Compound, Space group, Method, Harmonic mean of the directional hole effective masses [m_e], Excess enthalpy over a mechanical mixture of R3m CuCNS and R3m CuCNSe [meV atom⁻¹]
Cu4C4N4SeS3, R3m, r²SCAN, 0.658, 1.202